DFT results

With revPBE, we obtain for Heusler FeCo2Ge (Fm-3m) a calculated VBM–CBM gap of 0.00 eV.
With PBE0@PBE, we obtain for a HZO(100) slab (Pmmn) (3.6 Å film) an EA of 1.41 eV.
Calculations on CdAlGaS4 (I-4) with PBEsol+D3(BJ) (remark: doubtful) yield an orientationally averaged effective hole mass (harmonic average) of 0.496 mₑ.
With PBEsol, we obtain for Al2InYO6 (R32) an orientationally averaged effective hole mass (harmonic average) of 0.726 mₑ.
Experimentally, HfO2 (phase not stated) has an electron affinity of 2.7 eV. Calculations on a hafnium oxide(100) slab (C2/m) (18.9 Å film) with PBE0@PBE yield an EA of 1.36 eV.
Calculations on an InGaN2(11-20) slab (R-3m) (9.5 Å film) with PBE+D3(BJ) (remark: doubtful: it includes the strain energy of another functional's geometry) yield a surface energy of 1.84 J/m².
With r2SCAN, we obtain for a PtCoGeSi(010) slab (Pmc2_1) (6.0 Å film) a calculated VBM–CBM gap of 0.00 eV.
With PBE, we obtain for MoW2Si5Ge (P1) an E_form of -0.25 eV per atom.
With PBE, we obtain for a (0001)-oriented slab of lanthanum chloride (about 9 Å thick) an EA of 3.57 eV.
Calculations on the (110) surface of Co2PtCu (Pmmm) (6.3 Å film) with PBEsol yield a vacuum work function of 5.23 eV.
With PET-OMat-S (machine-learned potential), we obtain for a neutral Ge-on-Si antisite (site 1 of 7) in Ge5Si7 (P3m1) (36-atom cell, Ge-rich) an energy of formation of 0.04 eV.
Calculations on a TiZrSi4(110) slab (F222) (8.6 Å film) with LDA yield a vacuum work function of 4.20 eV.
With LDA (VWN), we obtain for ScGeSbTe4 (R3m) a density of states N(E) averaged over approximately E_F ± 0.4 eV of 0.157 states/eV per atom.
With PBEsol, we obtain for a neutral V(Ta) center (site 1 of 2) in WTa3N4 (P-6m2) (32-atom cell) a density of states N(E) averaged over approximately E_F ± 0.4 eV of 0.231 states/eV per atom.
In the lab, RuO2 (tetragonal, P42/mnm) shows a density of 6.97 g/cm³ (relative density). With PBEsol, we obtain for ruthenium dioxide (I4_1/amd) a lattice parameter along the a axis of 3.809 Å, a lattice constant c of 9.791 Å, a ρ of 6.223 g/cm³, an average nearest-neighbor distance ⟨d_NN⟩ of 1.961 Å and a minimum nearest-neighbour distance of 1.961 Å.
Calculations on a Cu3InO2(0001) slab (R-3m) (13.0 Å film) with PBEsol yield a calculated smallest direct gap of 0.230 eV.